Simulation summary

Task: estimate the HSE06@PBE result for the (100) surface of Ca4PSbO (I4mm) (9.1 Å film).
Answer: theoretical lowest direct band-gap energy E_dir 0.713 eV

Experiment gives CdSe (hexagonal, P63mc) an electron affinity of 4.95 eV.
Q: What does PBEsol+D3(BJ) give for the (11-20) surface of CdSe (P63/mmc) (10.2 Å film)?
A: The E_vac − E_CBM is 4.95 eV.